Simulation summary

With r²SCAN, we obtain for an O atom (bonded to 3 Ga; 2.89 Å from the defect) at an O vacancy holding one H (charge +1; as H on metal; the missing O was bonded to 1 In, 1 Ga and 1 Zn; nearest metals Ga at 1.8 Å, Zn at 2.1 Å, In at 2.4 Å, Zn at 3.0 Å and Ga at 3.5 Å) in amorphous InGaZnO₄ (a-InGaZnO₄) (remark: not checked against measurements; a learned potential made the glass; includes a lasting rearrangement of the glass; without the cell's charged background, about 0.2 eV higher per unit of positive charge; with the core hole its sign may differ) an initial-state O 1s binding-energy shift (relative to its element's mean in the defect-free film) of 0.76 eV and an initial-state O 1s binding-energy shift (relative to the same atom without the defect) of 0.02 eV.